Calculated properties

crystal; symmetry; system; functional; result
monoclinic SnZrHf2S8; Pm; -; r²SCAN+D3(BJ); formation enthalpy -1.53 eV/atom
Be4B; P4/nmm; neutral Be vacancy (11-fold site), 40-atom cell; GGA-PBEsol; near-Fermi-level density of states (DOS, window half-width ≈ 0.4 eV) 0.112 states/eV per atom
orthorhombic Ti5Sb; Cmmm; (010) surface, thickness t = 19.5 Å; r²SCAN+SOC; surface energy per unit area 2.25 J m-2
monoclinic Ti5NaSe8; C2/m; -; HSE12s; near-Fermi-level density of states (DOS, window half-width ≈ 0.4 eV) 0.398 states/eV per atom
tetragonal Ir2SrGe2; I4/mmm; Pt incorporated on the Ir sublattice, 1 out of 10; AM05; near-Fermi-level density of states (DOS, window half-width ≈ 0.4 eV) 0.310 states/eV per atom
tetragonal AgPdZr; I4mm; (110) surface, thickness t = 9.8 Å; mBEEF; near-Fermi-level density of states (DOS, window half-width ≈ 0.2 eV) 0.568 states/eV per atom
Hf2ZrS2Se4; C2/m; sheet, 1 layer; r²SCAN+D3(BJ); conduction band minimum below the vacuum level 5.07 eV
Ta2NbWC4; P4mm; (110) surface, 11.1 Å film; GGA-PBEsol; theoretical band gap 0.00 eV
scheelite-type VLuO4; -; -; GGA-PBEsol; "lattice parameter a 4.954 angstrom; lattice parameter c 10.94 angstrom"
tetragonal MnCuYGe2; I-4m2; neutral Ge on the Mn site, 25-site supercell, all Δμ = 0 relative to the elemental phases; r²SCAN; formation energy E_f 1.85 eV
AgPt5Mg6; -; (001)-oriented film, ~14 Å thick ({101} of the parent tetragonal lattice); HISS; E_vac − EF 4.26 eV
triclinic Al4GaInP6; P1; -; r²SCAN; incompressibility 86 GPa
trigonal ZrHf3S7Se; P3m1; I incorporated on the S sublattice (site 1 of 7), 1 out of 28; HSE06+D3(BJ); substitutional energy 0.83 eV
monoclinic BiAuPtBaSb; P21/m; -; GGA-PBEsol; incompressibility 79 GPa
orthorhombic LuYS3; Cmcm; (110) surface, thickness t = 7.1 Å; HSE; theoretical band gap 2.35 eV
orthorhombic Pd5Ir2Zn; Imma; -; BEEF-vdW; near-Fermi-level density of states (DOS, window half-width ≈ 0.4 eV) 1.182 states/eV per atom